Relaxed structures from a DFT study of the aqueous cleavage of the Si-Si bond of SiF3-SiH2SiH3 (a cluster model of silicon) by water; 3 further explicit waters

They can include metastable forms and fragments. Learned potentials proposed many of the starting structures.

The reactants' complex (3 F, 13 H, 4 O and 3 Si atoms, singlet), relaxed in B3LYP-D4 in a continuum of water:
23
pbc="F F F"
F 0.751 -1.932 -0.18
Si 0.897 -0.981 -1.466
F 1.881 -1.872 -2.4
F -0.466 -1.062 -2.312
Si 1.878 1.11 -1.194
Si 0.614 2.7 -2.37
O 0.079 0.483 2.576
O -2.302 -1.995 0.739
O -0.841 0.257 0.052
O -0.92 -2.013 3.125
H 1.961 1.404 0.256
H 3.252 1.026 -1.755
H 0.537 2.304 -3.8
H -0.759 2.775 -1.81
H 1.259 4.034 -2.267
H -0.19 -0.43 2.851
H 1.048 0.473 2.567
H -3.24 -1.78 0.854
H -1.885 -1.163 0.41
H -1.335 1.042 -0.229
H -0.503 0.453 0.968
H -1.445 -2.101 2.291
H -0.27 -2.731 3.093

The products' complex (3 F, 13 H, 4 O and 3 Si atoms, singlet), relaxed in B3LYP-D4 in a continuum of water:
23
pbc="F F F"
F -0.636 1.833 -1.134
Si -1.905 0.895 -0.493
F -2.984 1.907 -1.196
F -3.171 -0.006 0.16
Si 2.382 0.434 0.4
Si 2.445 0.616 -1.942
O -1.371 1.203 1.084
O -0.914 -2.485 0.512
O -0.957 -0.929 2.453
O -1.373 -0.478 -1.296
H 3.764 0.501 0.947
H 1.594 1.539 1.002
H 3.653 -0.074 -2.468
H 2.496 2.039 -2.364
H 1.257 -0.024 -2.567
H 1.777 -0.859 0.809
H -1.121 -0.027 1.983
H -0.922 -1.661 1.67
H -1.101 -1.863 -0.238
H -0.594 1.783 1.136
H -0.077 -0.888 2.87
H -0.591 -0.342 -1.853
H -1.653 -3.114 0.528

An intermediate (3 F, 13 H, 4 O and 3 Si atoms, singlet), relaxed in B3LYP-D4 in a continuum of water:
23
pbc="F F F"
F 2.035 3.193 0.847
Si 1.394 1.68 0.755
F 2.831 1.02 1.431
F -0.036 2.361 0.03
Si 0.078 0.749 2.459
Si -0.816 -1.281 1.682
O -0.232 -2.661 -1.988
O -0.067 -0.102 -2.303
O -2.051 1.205 -1.352
O 1.69 0.874 -0.706
H -1.066 1.626 2.835
H 0.854 0.464 3.698
H 0.253 -2.135 1.095
H -1.472 -2.056 2.771
H -1.83 -1.034 0.622
H 0.167 -2.952 -1.151
H 0.25 -3.144 -2.679
H 0.661 0.268 -1.684
H -0.126 -1.111 -2.164
H -2.614 0.66 -0.778
H -0.939 0.335 -1.98
H -1.464 1.701 -0.74
H 2.499 0.339 -0.7

An intermediate (3 F, 13 H, 4 O and 3 Si atoms, singlet), relaxed in B3LYP-D4 in a continuum of water:
23
pbc="F F F"
F 0.959 0.212 2.674
Si 1.588 1.023 1.314
F 2.253 1.674 -0.115
F 3.009 1.265 2.098
Si -0.216 2.505 1.234
Si -1.798 1.467 -0.162
O -0.995 -2.257 -1.642
O -0.13 -2.374 0.978
O 1.32 -0.805 -2.039
O 1.491 -0.499 0.469
H 0.149 3.821 0.642
H -0.835 2.746 2.566
H -3.032 2.281 -0.329
H -2.185 0.147 0.403
H -1.209 1.235 -1.508
H 0.469 -1.306 -2.043
H -1.132 -3.078 -2.141
H -0.549 -2.418 0.084
H -0.842 -2.115 1.585
H -1.813 -1.748 -1.764
H 1.14 0.015 -2.526
H 0.853 -1.252 0.792
H 1.506 -0.539 -0.568

The products' complex (3 F, 13 H, 4 O and 3 Si atoms, singlet), relaxed in B3LYP-D4 in a continuum of water:
23
pbc="F F F"
F -0.775 0.827 -2.726
Si -0.495 -0.807 -2.408
F -0.076 -2.377 -1.997
F 0.117 -1.009 -3.909
Si -1.567 0.104 1.613
Si 0.286 0.79 2.882
O 1.143 2.12 -0.549
O -2.093 -1.129 -2.124
O 0.604 -0.284 -1.178
O 1.925 -1.847 0.331
H -2.798 0.207 2.443
H -1.412 -1.306 1.176
H 0.211 2.25 3.154
H 1.562 0.505 2.179
H 0.301 0.072 4.185
H -1.738 0.967 0.418
H 0.344 2.597 -0.269
H -2.682 -0.37 -2.236
H 1.489 2.632 -1.298
H 0.796 0.704 -0.959
H 1.13 -0.932 -0.573
H 2.41 -1.319 0.986
H 1.318 -2.395 0.856
